We ran PBE+D3 on AlGa3N4 (Cm) (Cm order with 46% unlike pairs) (remark: doubtful: it includes the strain energy of another functional's geometry) and found that its energy relative to the Cm order with 42% unlike pairs is -1.582 meV/atom.